Simulation summary

crystal	case	functional	remark	result
reaction Ru(PhEt)(chd)* → Ru(cyclo[C(CHCH3)CHCHCHCHCH])(chd)* + H* on Ru(0001) precovered with 7.5 NH per nm²	1.59 nm² cell, PhEt: ethylbenzene, chd: 1,3-cyclohexadiene	rev-vdW-DF2	-	d(C–H) at the transition state for the bond being cleaved 1.51 Å; magnitude of the imaginary frequency at the transition state in the rigid-slab approximation 927 cm⁻¹; total net Bader charge of the adsorbed species in the TS geometry -0.38 e; E_ZPE(TS) − E_ZPE(IS) -0.24 eV
CH2CH(CH)O* + O* → CHCH(CH)O* + OH* step on the (211) surface of Ir	-	rev-vdW-DF2	-	d(C–H) at the transition state for the bond being cleaved 1.44 Å; forming H-O bond distance at the TS 1.23 Å; magnitude of the imaginary frequency at the transition state in the rigid-slab approximation 1616 cm⁻¹; total net Bader charge of the adsorbed species in the TS geometry -1.32 e; E_ZPE(TS) − E_ZPE(IS) -0.17 eV
CH2CC* + O* → CHCC* + OH* step on the (111) surface of Mo	-	rev-vdW-DF2	-	d(C–H) at the transition state for the bond being cleaved 1.47 Å; forming H-O bond distance at the TS 1.20 Å; magnitude of the imaginary frequency at the transition state in the rigid-slab approximation 1341 cm⁻¹; total net Bader charge of the adsorbed species in the TS geometry -2.45 e; E_ZPE(TS) − E_ZPE(IS) -0.14 eV
cyclo[C(CHCH)CHCHCHCH]* → cyclo[C(CHC)CHCHCHCH]* + H* on Rh(111)	-	rev-vdW-DF2	-	d(C–H) at the transition state for the bond being cleaved 1.59 Å; magnitude of the imaginary frequency at the transition state in the rigid-slab approximation 803 cm⁻¹; total net Bader charge of the adsorbed species in the TS geometry -0.42 e; E_ZPE(TS) − E_ZPE(IS) -0.14 eV
CH3C(O)O* + O* → CH2C(O)O* + OH* step on the (111) surface of Ni	-	rev-vdW-DF2	the barrier may be too low, as DFT didn't follow the whole path	d(C–H) at the transition state for the bond being cleaved 2.76 Å; forming H-O bond distance at the TS 0.98 Å; magnitude of the imaginary frequency at the transition state in the rigid-slab approximation 26 cm⁻¹; total net Bader charge of the adsorbed species in the TS geometry -1.48 e; E_ZPE(TS) − E_ZPE(IS) -0.08 eV